| Formula | Space group | Case | Method | Site-averaged scandium 2p3/2 XPS binding energy calculated with a core hole [eV] | Range of Sc 2p3/2 core-level binding energies across sites [eV] |
|---|---|---|---|---|---|
| potassium scandium telluride (KScTe2) | R-3m | element: Sc | r2SCAN, with a core hole | 399.99 | 0.00 |